DFT results

Crystal	Symmetry	Functional	Mixing energy relative to In3GaAl4Sb8 and In3GaAl4As8 in the Pm structure [meV/atom]
In3GaAl4Sb3As5	Pm	HSE06	21.23